Calculated properties

TaVPd [P21/m], 2 + 2 superlattice; r²SCAN; average DOS within approximately ±0.4 eV of the Fermi level: 0.873 states/eV per atom
Al4PdNiMn2 [Pmmm], 2/2 SL; GGA-PBEsol; average DOS within approximately ±0.4 eV of the Fermi level: 0.527 states/eV per atom; DOS spin polarization near EF: -32.17 %; largest atomic spin magnetic moment: 2.104 Bohr magnetons; MAE per atom (> 0 for easy axis): 0.101 meV atom⁻¹; uniaxial magnetocrystalline anisotropy constant Ku (positive for easy axis): 1.275 MJ/m³; orbital magnetic moment μL of the most magnetic species: 0.024 Bohr magnetons
W2TaHfSi2 [Fmm2]; r²SCAN; average DOS within approximately ±0.4 eV of the Fermi level: 0.623 states/eV per atom
CoRh3 [Pm-3m]; PBEsol+SOC; average DOS within approximately ±0.4 eV of the Fermi level: 1.478 states/eV per atom; largest atomic spin magnetic moment: 1.769 Bohr magnetons; maximum absolute site-resolved orbital moment m_orb: 0.085 Bohr magnetons
Cr2Mn3Al [P4/mmm]; r²SCAN; average DOS within approximately ±0.4 eV of the Fermi level: 0.661 states/eV per atom
CVMo [P3m1], 1 + 1 superlattice; MS2; average DOS within approximately ±0.4 eV of the Fermi level: 0.488 states/eV per atom
GaLiCo4Ge2 [P4/mmm], 1/1 SL; LDA; average DOS within approximately ±0.4 eV of the Fermi level: 0.608 states/eV per atom
Ir2TiHf [P4/mmm], 1/1 SL; vdW-DF3-opt1; average DOS within approximately ±0.4 eV of the Fermi level: 0.905 states/eV per atom
tungsten digermanide [I4/mmm]; r²SCAN; average DOS within approximately ±0.4 eV of the Fermi level: 0.227 states/eV per atom
SmLiSe2 [R-3m]; GGA-PBEsol; average DOS within approximately ±0.4 eV of the Fermi level: 1.925 states/eV per atom; DOS spin polarization near EF: 96.37 %; largest atomic spin magnetic moment: 5.204 Bohr magnetons
AlInNAs [P3m1]; optB88-vdW; average DOS within approximately ±0.4 eV of the Fermi level: 0.099 states/eV per atom
LiIr2Sn2 [Pmmn]; optB88-vdW; average DOS within approximately ±0.4 eV of the Fermi level: 0.415 states/eV per atom